amorphous InGaZnO4 with a low mass density of 5.53 g cm⁻³, In atom (with a share of the trapped electrons; neighbours O at 2.11 and 2.26 Å; nearest metal Ga at 2.91 Å; 2.31 Å from the defect) at an O vacancy holding one H (charge -1; as H on metal; the missing O was bonded to 1 In, 1 Ga and 2 Zn; nearest metals Zn at 1.9 Å, Ga at 1.9 Å, In at 2.3 Å, Zn at 2.4 Å and Ga at 3.5 Å) by DFT (r2SCAN) (remark: a learned potential made the glass; it may ionize in a larger cell; metals trap two of the electrons, and in HSE06 such forms are almost never as stable as charge +1) => number of s electrons gained within the atom's sphere on introducing the defect 0.36